PET-OMAD-S (machine-learned potential) predicts that a neutral Ir-site vacancy (V_Ir) (site 2 of 3) in monoclinic Ir3Rh (C2/m) (32-atom host supercell, Ir-rich regime) has a defect formation energy of 1.79 eV.
PBEsol gives a neutral O interstitial in Cs2TaBr6 (Fm-3m) (36-atom cell, from the pure elements) a defect formation energy of -2.54 eV.
HSE06 predicts that a neutral In self-interstitial (In_i) in monoclinic Ga6In2N7Sb (Pm) (32-site supercell, all Δμ = 0 relative to the elemental phases) (remark: doubtful: it includes the strain energy of another functional's geometry) has a defect formation energy of 0.42 eV.
PBEsol gives a neutral Sc-on-Pt antisite defect (Sc_Pt) in rhombohedral AgPt2Sc4Zn (R-3m) (32-site supercell, all Δμ = 0 relative to the elemental phases) a defect formation energy of 3.27 eV.
SCAN gives a neutral Si-on-Ge antisite (site 2 of 2) in SnSi4C3Ge2 (P3m1) (30-atom cell, from the pure elements) (remark: doubtful: it includes the strain energy of another functional's geometry) a defect formation energy of -0.33 eV.
PBEsol gives a neutral Sr-site vacancy (V_Sr) (10-fold site) in rhombohedral Cr2O8Sr3 (R-3m) (26-site supercell, all Δμ = 0 relative to the elemental phases) a defect formation energy of 4.38 eV.
r²SCAN+rVV10 predicts that a neutral O-site vacancy (V_O) in cubic FeO6Ra2Ta (Fm-3m) (40-site supercell, all Δμ = 0 relative to the elemental phases) (remark: not the ground state) has a defect formation energy of 4.49 eV.
OFR2 gives a neutral Hg-site vacancy (V_Hg) (site 1 of 4) in monoclinic Hg2STe2Zn (Cm) (36-site supercell, all Δμ = 0 relative to the elemental phases) (remark: doubtful: it includes the strain energy of another functional's geometry) a defect formation energy of 0.80 eV.
SG4 predicts that a neutral Te self-interstitial (Te_i) in rhombohedral Cd5Se6Te2Zn3 (R3m) (48-site supercell, all Δμ = 0 relative to the elemental phases) (remark: doubtful: it includes the strain energy of another functional's geometry) has a defect formation energy of 1.21 eV.
r2SCAN predicts that neutral interstitial H (H_i) in hexagonal AgAu6Mg (P-6m2) (24-site supercell, all Δμ = 0 relative to the elemental phases) has a defect formation energy of 0.91 eV.
HSE06 gives a neutral O interstitial in Ti3Si2 (P4/mbm) (30-atom cell, Ti-rich) (remark: doubtful: it includes the strain energy of another functional's geometry) a defect formation energy of -4.15 eV.
LDA predicts that a neutral S-on-Cu antisite in KCuS (P63/mmc) (24-atom cell, from the pure elements) (remark: doubtful: it includes the strain energy of another functional's geometry) has a defect formation energy of 0.38 eV.